compound; case; theory; remark; result
clean (10-10) surface of GaN; "surface Ga atom (bonded to 3 N, and to C of the adsorbate; 0.1 Å above the adsorbate-free surface's top heavy atom) beside intact adsorbed Pt(MeCp)Me3, areal coverage of 1.01 per square nanometer"; r2SCAN on r2SCAN+rVV10 geometries; "partly dissociated, with a bond stretched by over 18%; at best metastable, as a reacted form is lower"; "net Bader charge of the gallium atom in the ground state 1.54 e; Bader charge on Ga in the core-hole state, including the charge of the hole 1.81 e"
zinc-blende gallium arsenide; defect pair of substitutional N on the As site and substitutional Cu on the Ga site, q = -2; r2SCAN meta-GGA; -; "mean Bader charge on 3 Ga atoms at 2.5 Å from the defect centre 0.91 e; mean Bader charge on 3 As atoms at 3.1 Å from the defect centre -0.60 e; mean Bader charge on 5 As atoms at 4.0 Å from the defect centre -0.68 e; mean Bader charge on 5 Ga atoms at 4.3 Å from the defect centre 0.64 e; mean Bader charge on 3 As atoms at 4.7 Å from the defect centre -0.69 e"
monoclinic gallium oxide; defect pair of substitutional Ge on the Ga site and substitutional F on the O site, 0 charge state, on the oxygen site coordinated by 3 Ga at 1.84 to 1.94 Å and the gallium site coordinated by 4 O at 1.84 to 1.87 Å; r2SCAN meta-GGA; -; "Ga Bader charge (one atom, 4.2 Å from the defect center) 1.99 e; O Bader charge (one atom, 4.5 Å from the defect center) -1.31 e; O Bader charge (one atom, 5.6 Å from the defect center) -1.31 e"